Formula, Symmetry, Case, Method, Remark, Result
monoclinic SrMoGeO₅, C2/c, "neutral hydrogen interstitial defect, 32 atoms/cell", DFT-LDA, "doubtful: the moment doesn't fit the electron count, so bands are partly filled on this k-mesh", net spin magnetisation per cell 7.682 Bohr magnetons; largest local magnetic moment (spin contribution) 1.779 Bohr magnetons
MgZn6O7, R3m, "neutral Zn vacancy (site 3 of 6), 42-atom cell", DFT (PBEsol), "doubtful: the moment doesn't fit the electron count, so bands are partly filled on this k-mesh", net spin magnetisation per cell 1.756 Bohr magnetons; largest local magnetic moment (spin contribution) 0.340 Bohr magnetons
rhombohedral YInSe₂, R3m, "neutral indium-on-selenium antisite defect (3-fold site), 28 atoms/cell", r2SCAN meta-GGA, doubtful, net spin magnetisation per cell 0.926 Bohr magnetons
rhombohedral In₂GaAl₃N₆, R3, "carbon substituting for nitrogen (site 2 of 4), substituted fraction x = 1/24", TASK, -, net spin magnetisation per cell 1 Bohr magnetons; largest local magnetic moment (spin contribution) 0.314 Bohr magnetons
tetragonal Sr₂MnSi₂O₇, P4̄2₁m, "neutral silicon-on-manganese antisite defect, 48 atoms/cell", DFT (PBEsol), "doubtful: the moment doesn't fit the electron count, so bands are partly filled on this k-mesh", net spin magnetisation per cell 13.96 Bohr magnetons; largest local magnetic moment (spin contribution) 4.008 Bohr magnetons
CoSO4, Pnma, "neutral Co-on-S antisite, 48-atom cell", DFT (PBEsol), not the ground state; doubtful, net spin magnetisation per cell 21 Bohr magnetons; largest local magnetic moment (spin contribution) 2.533 Bohr magnetons
L12 Ni₃Fe, -, "beryllium substituting for nickel, substituted fraction x = 1/24", HSE06 hybrid DFT, doubtful, net spin magnetisation per cell 46.65 Bohr magnetons
Hf₂ZrS₄Se₂, -, "neutral vacancy on the selenium sublattice (next to 1 Hf and 2 Zr) in a sheet, 27 atoms/cell", DFT (PBEsol), "doubtful: the moment doesn't fit the electron count, so bands are partly filled on this k-mesh", net spin magnetisation per cell 1.5 Bohr magnetons; largest local magnetic moment (spin contribution) 0.241 Bohr magnetons
beta-FeSO₄, -, "neutral lithium interstitial defect, 48 atoms/cell", r²SCAN+rVV10, -, net spin magnetisation per cell 31 Bohr magnetons; largest local magnetic moment (spin contribution) 3.444 Bohr magnetons
scheelite-type CaMoO₄, -, "zirconium substituting for calcium, substituted fraction x = 1/4", DFT (PBEsol), "doubtful: the moment doesn't fit the electron count, so bands are partly filled on this k-mesh", net spin magnetisation per cell 1.708 Bohr magnetons; largest local magnetic moment (spin contribution) 0.437 Bohr magnetons
tetragonal Fe₂Ir₉Ni, P4/mmm, "palladium substituting for nickel, substituted fraction x = 1/4", r2SCAN meta-GGA, "doubtful: the cells may be in different spin or electronic states, so their differences needn't come from the stated change", net spin magnetisation per cell 33.81 Bohr magnetons
rhombohedral Na₃MoO₃F₃, R3, "neutral vacancy on the fluorine sublattice, 30 atoms/cell", r2SCAN meta-GGA, -, net spin magnetisation per cell 1 Bohr magnetons
rhombohedral Li₄RuH₆, R3̄c, "neutral ruthenium-on-lithium antisite defect (8-fold site), 44 atoms/cell", r²SCAN+SOC, -, net spin magnetisation per cell 0.995 Bohr magnetons; largest local magnetic moment (spin contribution) 0.698 Bohr magnetons; highest atom-resolved orbital moment mL in absolute value 0.014 Bohr magnetons
tetragonal SrCuO₂, -, "rhenium substituting for strontium, substituted fraction x = 1/8", DFT (PBEsol), doubtful, net spin magnetisation per cell 2.077 Bohr magnetons
trigonal Pb₆S₅Te, P3̄m1, "bismuth substituting for sulfur (site 2 of 3), substituted fraction x = 1/15", DFT-LDA, "doubtful: the moment doesn't fit the electron count, so bands are partly filled on this k-mesh", net spin magnetisation per cell 0.576 Bohr magnetons; largest local magnetic moment (spin contribution) 0.160 Bohr magnetons
monoclinic FeNbO₄, C2/m, "nitrogen substituting for oxygen (site 2 of 4), substituted fraction x = 1/24", DFT (PBEsol), not the ground state, net spin magnetisation per cell 29 Bohr magnetons; largest local magnetic moment (spin contribution) 3.824 Bohr magnetons
monoclinic Al₂SnWO₈, Cm, "neutral aluminum interstitial, 36 atoms/cell", DFT (PBEsol), doubtful, net spin magnetisation per cell 1 Bohr magnetons; largest local magnetic moment (spin contribution) 0.216 Bohr magnetons
orthorhombic BaPdCl₄, Pbcn, "silver substituting for palladium, substituted fraction x = 1/4", DFT-LDA, -, net spin magnetisation per cell 1 Bohr magnetons; largest local magnetic moment (spin contribution) 0.337 Bohr magnetons
Ba2ZrMoO6, I4/mmm, "neutral O vacancy, 30-atom cell", HISS, -, net spin magnetisation per cell 8 Bohr magnetons; largest local magnetic moment (spin contribution) 1.708 Bohr magnetons
orthorhombic Sr₄HfCoO₈, Cmmm, "neutral oxygen interstitial, 28 atoms/cell", AK13, -, net spin magnetisation per cell 2 Bohr magnetons; largest local magnetic moment (spin contribution) 0.894 Bohr magnetons
ilmenite-type LiNbO₃, R3̄, "selenium substituting for lithium, substituted fraction x = 1/8", DFT (PBEsol), -, net spin magnetisation per cell 1 Bohr magnetons; largest local magnetic moment (spin contribution) 0.250 Bohr magnetons
delafossite AgAlO2, R-3m, "Cr substituting for Al, 1 in 16", r²SCAN+rVV10, -, net spin magnetisation per cell 3 Bohr magnetons; largest local magnetic moment (spin contribution) 2.552 Bohr magnetons
rhombohedral Sc₂Se₃, R3̄, "tin substituting for scandium (site 3 of 3), substituted fraction x = 1/16", r2SCAN meta-GGA, -, net spin magnetisation per cell 0.998 Bohr magnetons; largest local magnetic moment (spin contribution) 0.185 Bohr magnetons
Na2Te2O7, Imma, "Ag substituting for Na (site 1 of 2), 1 in 8", r2SCAN meta-GGA, -, net spin magnetisation per cell 0.000 Bohr magnetons; largest local magnetic moment (spin contribution) 0.000 Bohr magnetons
m-ZrO₂, -, "tungsten substituting for zirconium, substituted fraction x = 1/8", HLE16, -, net spin magnetisation per cell 2.001 Bohr magnetons
wurtzite ZnSe, -, "rhenium substituting for zinc, substituted fraction x = 1/24", r2SCAN meta-GGA, -, net spin magnetisation per cell 0.994 Bohr magnetons; largest local magnetic moment (spin contribution) 0.508 Bohr magnetons
In4Ga3As7, P1, "neutral As vacancy (site 2 of 7), 28-atom cell", r2SCAN meta-GGA, doubtful, net spin magnetisation per cell 0.333 Bohr magnetons; largest local magnetic moment (spin contribution) 0.058 Bohr magnetons
orthorhombic BeSiN₂, -, "bismuth substituting for silicon, substituted fraction x = 1/16", DFT-LDA, -, net spin magnetisation per cell 0.999 Bohr magnetons; largest local magnetic moment (spin contribution) 0.160 Bohr magnetons
rhombohedral Ti₃CrN₄, R3̄m, "neutral vacancy on the chromium sublattice, 32 atoms/cell", HSEsol, -, net spin magnetisation per cell 7.337 Bohr magnetons; largest local magnetic moment (spin contribution) 2.374 Bohr magnetons
hexagonal KCuSe, P6₃/mmc, "neutral copper-on-selenium antisite defect, 24 atoms/cell", DFT (PBEsol), "doubtful: the moment doesn't fit the electron count, so bands are partly filled on this k-mesh", net spin magnetisation per cell 0.555 Bohr magnetons; largest local magnetic moment (spin contribution) 0.056 Bohr magnetons
tetragonal Pt₂NiGa, P4/mmm, "tin substituting for gallium, substituted fraction x = 1/8", DFT (PBEsol), "doubtful: the cells may be in different spin or electronic states, so their differences needn't come from the stated change", net spin magnetisation per cell 4.132 Bohr magnetons
monoclinic AlNbO₄, -, "iridium substituting for niobium, Ir doping level: 25%", rVV10, -, net spin magnetisation per cell 2.001 Bohr magnetons; largest local magnetic moment (spin contribution) 1.032 Bohr magnetons